[r2SCAN+rVV10] antipolar orthorhombic (Pbca) HfO2 with Sr on 6.25% of the cation sites and Nb on 12.5% of the cation sites, stress-free, one quasi-random Hf26Nb4Sr2O64 cell (remark: not checked against measurements): energy difference from the polar Pca2_1 phase, E − E(Pca2_1) = -17.6 meV per formula unit
[PBEsol] (Mg, Ta)-codoped t-ZrO2 (P42/nmc) with dopants on 6.25% and 12.5% of cation sites, respectively, stress-free, one quasi-random Zr26Ta4Mg2O64 cell (remark: the same calculation in r2SCAN+rVV10 missed its lab check): energy difference from the polar Pca2_1 phase, E − E(Pca2_1) = 24.6 meV per formula unit
[r2SCAN] (Ca, Mo)-codoped t-ZrO2 (P42/nmc) with dopants on 6.25% and 6.25% of cation sites, respectively, stress-free, one quasi-random Zr28Ca2Mo2O64 cell (remark: the same calculation in r2SCAN+rVV10 missed its lab check): energy difference from the polar Pca2_1 phase, E − E(Pca2_1) = -19.7 meV per formula unit
[PBEsol] tetragonal (P42/nmc) Hf0.75Zr0.25O2 with Mg on 6.25% of the cation sites and compensating vacancies on 3.12% of the O sites, stress-free, one quasi-random Hf23Zr7Mg2O62 cell (remark: the same calculation in r2SCAN+rVV10 missed its lab check; the tetragonal cell is distorted, and is tetragonal only on average): energy difference from the polar Pca2_1 phase, E − E(Pca2_1) = 4.1 meV per formula unit
[PBEsol] antipolar orthorhombic (Pbca) Hf0.5Zr0.5O2 with N on 1.56% of the anion sites and F on 1.56% of the anion sites, stress-free, one quasi-random Hf16Zr16O62NF cell (remark: not checked against measurements): energy difference from the polar Pca2_1 phase, E − E(Pca2_1) = -13.4 meV per formula unit
[r2SCAN] antipolar orthorhombic (Pbca) Hf0.5Zr0.5O2 doped with 6.25 cat.% Na, charge-compensated by oxygen vacancies on 4.69% of the O sites, stress-free, one quasi-random Hf15Zr15Na2O61 cell (remark: not checked against measurements): energy difference from the polar Pca2_1 phase, E − E(Pca2_1) = -24.5 meV per formula unit
[PBEsol] antipolar orthorhombic (Pbca) HfO2 with La on 12.5% of the cation sites, Si on 6.25% of the cation sites and compensating vacancies on 3.12% of the O sites, stress-free, one quasi-random Hf26La4Si2O62 cell (remark: not checked against measurements): energy difference from the polar Pca2_1 phase, E − E(Pca2_1) = -3.7 meV per formula unit
[r2SCAN+rVV10] monoclinic (P21/c) ZrO2 with Mg on 6.25% of the cation sites and W on 6.25% of the cation sites, stress-free, one quasi-random Zr28Mg2W2O64 cell (remark: not checked against measurements): energy difference from the polar Pca2_1 phase, E − E(Pca2_1) = -28.6 meV per formula unit